At the PET-OMAD-S (machine-learned potential) level, hexagonal Nb2CSi (P63/mmc, no. 194) shows an isotropic shear modulus μ (Hill approximation) of 104.5 GPa, a Young's modulus E in the Hill approximation of 266.6 GPa, a c11 of 286.6 GPa, a c12 of 126.2 GPa, a c13 of 163.8 GPa and a c33 of 310.8 GPa.
At the r2SCAN+rVV10 level, Cd substituting for Pd in PdAl (P213) (1 in 32) shows a density of states within about 0.4 eV of the Fermi energy of 0.188 states/eV per atom.
At the r2SCAN+rVV10 level, a triclinic CsVSSe2(010) slab (P-1, no. 2) (t_film = 19.7 Å) (remark: doubtful: it includes the strain energy of another functional's geometry) shows a γ_surf of 0.40 J/m^2.
According to OFR2, the neutral V(N) defect (site 3 of 5) in monoclinic Hf3Nb4C2N5 (Cm, no. 8) (42-atom cell, chemical potentials of the pure elements) (remark: doubtful: it includes the strain energy of another functional's geometry) has a formation energy of 3.27 eV.
According to DFT-PBEsol, the Ge(Al) defect (next to 6 Al and 6 V) in tetragonal V2Al3 (P4/m, no. 83) (1 in every 18 substituted) has a density of states within about 0.4 eV of the Fermi energy of 0.727 states/eV per atom.
According to r2SCAN+D3(BJ), the La(Nb) defect (site 1 of 3) in hexagonal NbSe2 (P-6m2, no. 187) (1 in every 12 substituted) has an energy of substitution of 0.16 eV.
According to DFT-PBEsol, an orthorhombic NbW2Mo(010) slab (Immm, no. 71) (t_film = 9.0 Å) has a work function of 4.66 eV.
At the DFT (LDA) level, the (10-10) surface of LaAg2Zn (R-3m) (7.9 Å film) (remark: doubtful: the cells may differ in a second way, such as a distortion that only some of them made, so their differences needn't come from the stated change) shows a work function of 3.65 eV.